Simulation summary

DFT-r2SCAN predicts that a complex of B on the Si site and a H interstitial in 4H-SiC (4H polytype, charge 0, C3v symmetry, atom: the defect's H, with 1 C as neighbours) has an on-site IFC along the stiffest principal axis (rest of the lattice fixed) of 32.8 eV/Å², an intermediate principal value of the onsite force-constant tensor Φ_ii (all other atoms clamped) of 1.43 eV/Å², a smallest eigenvalue of the on-site force-constant matrix with all other atoms held fixed of 1.41 eV/Å² and a H − D isotopic difference in harmonic zero-point vibrational energy (ZPVE) of 74 meV.

DFT-r2SCAN predicts that substitutional B in Si (charge -1, Td symmetry, atom: the defect's B, with 4 Si as neighbours) has an on-site IFC along the stiffest principal axis (rest of the lattice fixed) of 12.9 eV/Å², an intermediate principal value of the onsite force-constant tensor Φ_ii (all other atoms clamped) of 12.9 eV/Å² and a smallest eigenvalue of the on-site force-constant matrix with all other atoms held fixed of 12.6 eV/Å².

DFT-r2SCAN predicts that a complex of Ge on the Si site and a H interstitial in beta-Si3N4 (P6_3/m) (charge -1, Cs symmetry, atom: the defect's H, with 1 N as neighbours) has an on-site IFC along the stiffest principal axis (rest of the lattice fixed) of 43.5 eV/Å², an intermediate principal value of the onsite force-constant tensor Φ_ii (all other atoms clamped) of 4.11 eV/Å², a smallest eigenvalue of the on-site force-constant matrix with all other atoms held fixed of 0.84 eV/Å² and a H − D isotopic difference in harmonic zero-point vibrational energy (ZPVE) of 87 meV.

DFT-r2SCAN predicts that a complex of Ti on the Hf site and an O interstitial in m-HfO2 (charge 0, at a 3-fold site of O, C1 symmetry, atom: the defect's O, with 1 O and 2 Hf as neighbours) has an on-site IFC along the stiffest principal axis (rest of the lattice fixed) of 26.5 eV/Å², an intermediate principal value of the onsite force-constant tensor Φ_ii (all other atoms clamped) of 12.1 eV/Å² and a smallest eigenvalue of the on-site force-constant matrix with all other atoms held fixed of 4.88 eV/Å².

DFT-r2SCAN gives a vacancy of Si next to interstitial H in alpha-quartz SiO2 (P3221) (charge +1, C1 symmetry, atom: the defect's H, with 1 O as neighbours) (remark: further local modes may be missing; may depend on the cell's size and k-points) an on-site IFC along the stiffest principal axis (rest of the lattice fixed) of 50.6 eV/Å², an intermediate principal value of the onsite force-constant tensor Φ_ii (all other atoms clamped) of 1.98 eV/Å², a smallest eigenvalue of the on-site force-constant matrix with all other atoms held fixed of 0.45 eV/Å² and a H − D isotopic difference in harmonic zero-point vibrational energy (ZPVE) of 84 meV.